DFT results

## Ru1 Ti6 W5 (space group Immm)
MS0 results
remark: doubtful: it includes the strain energy of another functional's geometry
formation energy: -0.07 eV/atom

## Ru3Cu2Co7 (space group P3m1)
GGA-PBEsol results
formation energy: 0.15 eV/atom

## delafossite GaCuO2 (space group R-3m)
GGA-PBEsol results
formation energy: -1.38 eV/atom

## Cr3 Ga2 (space group P4/mbm)
MACE-MPA-0 (machine-learned potential) results
remark: not the ground state
formation energy: 0.23 eV/atom

## Rh3 Ti5 (space group Im3̄m)
GGA-PBEsol results
formation energy: -0.63 eV/atom

## γ-MoC (space group P-6m2)
RPA@r2SCAN results
formation energy: -0.18 eV/atom
measured: formation enthalpy -8.4 kJ/mol (simple hexagonal, 298 K)

## Ba3 Cu4 O8 Sr1 (space group Cm)
optPBE-vdW results
formation energy: -1.89 eV/atom

## Cr1 O4 Zn2 (space group C2/c)
N12 results
remark: doubtful: it includes the strain energy of another functional's geometry
formation energy: -1.48 eV/atom

## Au3 Ni6 Pd1 Sn2 (space group P3̄m1)
r2SCAN meta-GGA results
formation energy: -0.03 eV/atom

## Al2 Cr1 Ni1 Rh4 (space group P4/mmm)
GGA-PBEsol results
formation energy: -0.50 eV/atom

## Ag8 Au1 (space group I4/mmm)
PET-MAD-S 1.6 (machine-learned potential) results
formation energy: -0.02 eV/atom

## Al4 Fe3 Mn2 (space group P3̄m1)
DFT-LDA results
formation energy: -0.25 eV/atom

## Co4 Ir1 Ni2 (space group R3m)
r2SCAN meta-GGA results
remark: doubtful: it includes the strain energy of another functional's geometry
formation energy: 0.06 eV/atom

## MnFe2SiGe (space group Pm)
r2SCAN+rVV10 results
remark: doubtful: it includes the strain energy of another functional's geometry
formation energy: -0.12 eV/atom

## ordered Si₀.₁₂₅Ge₀.₈₇₅ (space group Cm)
r2SCAN-L results
remark: doubtful: it includes the strain energy of another functional's geometry
formation energy: 0.02 eV/atom

## Hf1 Mg2 O4 (space group C2/m)
TPSS results
formation energy: -3.08 eV/atom

## C6H4F4Br2N2 (space group P-1)
rVV10 results
formation energy: -0.52 eV/atom

## Cd1 Hg1 O7 Zn5 (space group R3m)
HSE06 hybrid DFT results
remark: doubtful: it includes the strain energy of another functional's geometry
formation energy: -1.22 eV/atom

## Ag1 Cd1 K1 S2 (space group P2/c)
PET-OMAD-S (machine-learned potential) results
formation energy: -0.65 eV/atom

## Al2 Co1 Sn1 (space group Cmcm)
GGA-PBEsol results
formation energy: -0.23 eV/atom

## Br3 Cl2 Ge1 I1 Rb2 (space group Cm)
r2SCAN meta-GGA results
remark: doubtful: it includes the strain energy of another functional's geometry
formation energy: -1.39 eV/atom

## Ta5Sn (space group Cmmm)
SOGGA results
formation energy: -0.06 eV/atom

## AgCuTeO4 (space group I-4)
rVV10 results
formation energy: -0.59 eV/atom

## Co1 Ru1 Si4 (space group R3̄m)
SCAN results
remark: doubtful: it includes the strain energy of another functional's geometry
formation energy: -0.34 eV/atom

## CuInSnTe4 (space group I-4)
MACE-MPA-0 (machine-learned potential) results
formation energy: -0.25 eV/atom

## Al5 Mn4 Ni1 (space group P4/mmm)
r2SCAN meta-GGA results
remark: doubtful: it includes the strain energy of another functional's geometry
formation energy: -0.38 eV/atom

## titanium(IV) oxide (space group I4₁/amd)
DFT-LDA results
formation energy: -3.17 eV/atom
measured: TiO2 (rutile, P42/mnm): formation enthalpy -944.75 kJ/mol, or -3.2639 eV/atom (298.15 K, oxygen combustion calorimetry)

## S1 Se2 Te3 Ti3 (space group P3m1)
HSE06 hybrid DFT results
remark: doubtful: it includes the strain energy of another functional's geometry
formation energy: -1.08 eV/atom

## Bi2 Ca1 O6 Zr1 (space group P6̄m2)
r2SCAN meta-GGA results
formation energy: -2.19 eV/atom

## RbIrS2 (space group P-3m1)
MACE-MPA-0+D3(BJ) (machine-learned potential) results
formation energy: -0.76 eV/atom

## Co1 Ir1 Si2 Ta2 (space group P4̄m2)
SevenNet-0 (machine-learned potential) results
formation energy: -0.53 eV/atom

## Ni1 Pt1 Si4 (space group P2₁2₁2)
MACE-MPA-0 (machine-learned potential) results
formation energy: -0.34 eV/atom